First-principles data

- Ba3As4 (space group Fdd2): r2SCAN + SOC valence-band spin-splitting energy 0.00 meV, valence-band spin-splitting coefficient α 0.08 eV Å, CB spin splitting 0.00 meV, conduction-band spin-splitting constant α 0.07 eV Å
- Tl2AtBr (space group R-3m, #166): r2SCAN + SOC valence-band spin-splitting energy 0.00 meV, valence-band spin-splitting coefficient α 0.00 eV Å, CB spin splitting 0.00 meV, conduction-band spin-splitting constant α 0.00 eV Å